## CsPbAs in R3m, (010) face, 10.9 Å thick layer
HSE06 results
electron affinity χ: 2.25 eV

## Pb<sub>7</sub>F<sub>12</sub>Cl<sub>2</sub> in P-6, neutral Vac<sub>F</sub> center (1-fold site), supercell of 42 atoms
HSE06 results
maximum displacement of a host atom from its unrelaxed position: 0.465 Å

## Ti<sub>6</sub>CoSb<sub>2</sub> in P-62m, neutral Sb<sub>Ti</sub> center (14-fold site), supercell of 27 atoms
PBEsol+DMFT results
largest long-lived d-shell local moment in the paramagnetic state: 0.208 μB
maximum equal-time d-shell moment: 1.699 μB

## Pb<sub>4</sub>CdS<sub>5</sub> in I4/m, (001) face, 5.9 Å thick layer
PBEsol results
surface energy: 0.19 J m⁻²

## Ca<sub>2</sub>Ga<sub>3</sub>Al, (010) film, around 9 Å in thickness, indices relative to the ordered structure's axes
PBEsol results
electronic DOS in a window of about ±0.2 eV centered on the Fermi energy: 0.527 states/eV per atom

## ScAlGeSe in I-4m2
PBEsol results
electronic DOS in a window of about ±0.4 eV centered on the Fermi energy: 0.372 states/eV per atom
energy relative to the composition-weighted average of Sc<sub>2</sub>GeSe and Al<sub>2</sub>GeSe in their P4/mmm forms: 95.92 meV atom⁻¹
ω<sub>max</sub>(Γ) of the simulation cell: 276.0 cm^-1

## BaZnO<sub>2</sub> in Pna2<sub>1</sub>, (100) face, 9.5 Å thick layer
HISS results
theoretical lowest direct band-gap energy E<sub>dir</sub>: 3.317 eV

## MgTi2Pt2 in P4/mbm
HSE06 results
remark: doubtful: it includes the strain energy of another functional's geometry
heat of formation: -0.88 eV/atom